bare Ru(0001) versus amorphous Si2N2O with 1.7 NH2, 3.4 OH and 3.4 NH per nm², initial uptake of RuO4 with no inhibitor, precursor supplied at 10 Pa
functional: transition-state theory on r²SCAN+rVV10 (no better than guessing on published processes)
remark: this method missed its lab check on sticking probabilities; first steps on ideal surfaces, not a film's selectivity; one patch of a glass that a learned potential made; the limits are for a further step that takes 1 s or no time; the slab has a lower form; this approach missed its lab check on selectivity; uptake on Ru(0001) may be too high
lower limit of log10 of the uptake rate on Ru(0001) over that on Si2N2O (150 °C): 9.5
lower limit of log10 of the uptake rate on Ru(0001) over that on Si2N2O (250 °C): 8.4
lower limit of log10 of the uptake rate on Ru(0001) over that on Si2N2O (350 °C): 7.6
upper limit of log10 of the uptake rate on Ru(0001) over that on Si2N2O (150 °C): 19.5
upper limit of log10 of the uptake rate on Ru(0001) over that on Si2N2O (250 °C): 19.0
upper limit of log10 of the uptake rate on Ru(0001) over that on Si2N2O (350 °C): 18.7